Simulation summary

SrGe₂O₅ (C2/c) was studied in r2SCAN shifted to the HSE06 gap, where its refractive index at 589 nm (at 11° from a) equals 1.83, its refractive index at 589 nm (along b) equals 1.87 and its refractive index at 589 nm (at 34° from c) equals 1.87.
PbGa2Sb2O7 (R32) was studied in r2SCAN shifted to the HSE06 gap, where its refractive index at 589 nm (across c) equals 2.06 and its refractive index at 589 nm (along c) equals 1.98.
PuScCaO₆ (P-31c) was studied in r2SCAN shifted to the HSE06 gap, where its refractive index at 589 nm (across c) equals 2.34 and its refractive index at 589 nm (along c) equals 2.10.
FeSeO₄ (Pnma) was studied in r2SCAN+U shifted to the HSE06 gap, where its refractive index at 589 nm (along a) equals 1.88, its refractive index at 589 nm (along b) equals 1.90 and its refractive index at 589 nm (along c) equals 1.88.
Within r2SCAN+rVV10 shifted to the HSE06 gap, C8H6S2 (P21/c) is found to have a refractive index at 589 nm (at 36° from a) of 1.73, a refractive index at 589 nm (along b) of 2.00 and a refractive index at 589 nm (at 52° from c) of 2.43.
NpO2(SO4) (P21/c) was studied in r2SCAN shifted to the HSE06 gap, where its refractive index at 589 nm (nearly perpendicular to the bc plane) equals 1.78, its refractive index at 589 nm (at 8° from c) equals 1.81 and its refractive index at 589 nm (along b) equals 1.83.
Within r2SCAN+U shifted to the HSE06 gap, Mo(PO4)F (C2/m) is found to have a refractive index at 589 nm (at 18° from c) of 1.80, a refractive index at 589 nm (at 10° from a) of 2.01 and a refractive index at 589 nm (along b) of 2.10.
C₁₃H₁₁NO₅ (P-1) was studied in r2SCAN+rVV10 shifted to the HSE06 gap, where its refractive index at 589 nm (at 32° from b) equals 1.62, its refractive index at 589 nm (at 32° from a) equals 1.87 and its refractive index at 589 nm (nearly perpendicular to the ab plane) equals 2.11.
Within r2SCAN+U shifted to the HSE06 gap, Mn3Fe2W(PO4)6 (P1) is found to have a refractive index at 589 nm (at 39° from c) of 1.58, a refractive index at 589 nm (at 38° from a) of 1.66 and a refractive index at 589 nm (nearly perpendicular to the ac plane) of 2.00.
KAsOF₄ (P2₁/c) was studied in r2SCAN shifted to the HSE06 gap, where its refractive index at 589 nm (nearly perpendicular to the bc plane) equals 1.46, its refractive index at 589 nm (along b) equals 1.47 and its refractive index at 589 nm (at 3° from c) equals 1.49.
Within r2SCAN+rVV10 shifted to the HSE06 gap, C₂₆H₃₂N₂ (P-1) is found to have a refractive index at 589 nm (at 46° from a) of 1.61, a refractive index at 589 nm (at 49° from b) of 1.99 and a refractive index at 589 nm (at 33° from c) of 2.12.
Within r2SCAN+rVV10 shifted to the HSE06 gap, C₉H₁₁MnN₉O₂ (C2/c) is found to have a refractive index at 589 nm (nearly perpendicular to the ab plane) of 1.65, a refractive index at 589 nm (at 5° from a) of 1.83 and a refractive index at 589 nm (along b) of 2.27.
Within r2SCAN+U shifted to the HSE06 gap, WTiMnO₆ (P-31c) is found to have a refractive index at 589 nm (across c) of 2.51 and a refractive index at 589 nm (along c) of 2.34.
Within r2SCAN+rVV10 shifted to the HSE06 gap, Cr₂N₉H₂₄I₃ (P6₃/mmc) is found to have a refractive index at 589 nm (across c) of 1.75 and a refractive index at 589 nm (along c) of 1.78.
Within r2SCAN+rVV10 shifted to the HSE06 gap, BiGdO₂Br₂ (P4mm) is found to have a refractive index at 589 nm (across c) of 2.40 and a refractive index at 589 nm (along c) of 2.26.
SnThTe₃ (P2₁/m) was studied in r2SCAN+rVV10 shifted to the HSE06 gap, where its refractive index at 589 nm (at 10° from c) equals 4.77, its refractive index at 589 nm (along b) equals 4.88 and its refractive index at 589 nm (at 10° from a) equals 5.10.